Calculated properties

r2SCAN+U run on MgVO2 [Fd-3m] finished: B/G = 1.49, longitudinal acoustic velocity = 8.51 km/s, v_t = 5.07 km/s, average sound velocity = 5.61 km/s, Θ_D = 784 K, theoretical minimum κ_L = 2.3 W/mK
r²SCAN run on Na4AlSbO6 [C2] finished: size of the Sb NMR quadrupolar coupling C_Q = 36.0 MHz, highest Sb NQR frequency = 10.4 MHz
r2SCAN+rVV10 run on Cs2PbThS4 [P2/m] finished: 46 component of the elastic stiffness tensor in Voigt notation = 9.5 GPa
r2SCAN+rVV10 run on LaCrTe3 [Pnma] finished: d_NN(Cr–Te) = 2.71 Å, d_NN(La–Te) = 3.32 Å
r2SCAN shifted to the HSE06 gap run on Ba2LaTaO6 [C2/m] finished: refractive index n_b at 589 nm = 2.05, principal refractive index at 589 nm (22° from a) = 2.05, n (λ = 589 nm, E at 14° to c) = 2.07
r²SCAN run on AgB4O6F [C2] finished: average Bader volume per Ag atom = 20.6 Å3, average Bader volume per B atom = 1.4 Å3, average Bader volume per O atom = 15.0 Å3, average Bader volume per F atom = 16.2 Å3
r2SCAN shifted to the HSE06 gap run on Ba3PdAl10O20 [C2/m] finished: index of refraction at 589 nm approximately perpendicular to the bc-plane = 1.78, refractive index n_b at 589 nm = 1.80, n (λ = 589 nm, E at 4° to c) = 1.84
r²SCAN run on AgAu7In2Bi2 [C2/m] finished: N(E_F) including spin-orbit coupling = 0.35 per eV per atom
r2SCAN+rVV10 run on Rb7Mn12Sb12 [C2/m] finished: 5p-projected electron count per Sb site in the occupied bands = 4.3, E_F-referenced center of mass of the occupied Sb 5p partial DOS = -2.37 eV
r²SCAN run on W2RhPt [Cmmm] finished: d_NN(Rh–Pt) = 2.72 Å, W–W nearest-neighbor distance = 2.72 Å
r²SCAN run on Y4Ir3Ge [Pmm2] finished: volume-normalized absorption cross section of a small nanosphere in water (400–700 nm) = 14 μm²/μm³, volume-normalized absorption cross section of a small nanosphere in water (700–1350 nm) = 4.1 μm²/μm³
r²SCAN run on Cu2CoSe4 [Imma] finished: heat of formation = -0.2 eV atom⁻¹